Computed values

* Ag3NO3Se in R3c, Sn substituting for N, 1 in 4: DFT (LDA) (remark: doubtful: it includes the strain energy of another functional's geometry) substitution energy -0.21 eV
* KAgF₆ in R3̄m, #166, (112̄0) surface plane, 7.7 Å film: DFT (LDA) ionization potential 9.50 eV